compound & space group & case & method & lattice parameter a [Å] & unit cell dimension c [Å] & mass density [g cm⁻³] & mean distance to the closest neighbouring atom [Å] & shortest bond length from Ni to its first coordination sphere [Å] & maximum first-shell Ni–neighbour separation r_max [Å] \\
\hline
Ti2Ta2Co5Ni & P4mm & +2% uniaxial strain along [001] & PBEsol & 2.988 & 14.27 & 10.57 & 2.523 & 2.453 & 2.586 \\